DFT results

Q: What does LDA give for W2O2I5Br3 (P1) (remark: doubtful: it includes the strain energy of another functional's geometry)?
A: The excess enthalpy over a mechanical mixture of I4 WOBr4 and I4 WOI4 is 2.541 meV/atom.